RbTlTiO₃ (Cmcm) was studied in HSE06 hybrid DFT, where its calculated band gap equals 4.2 eV.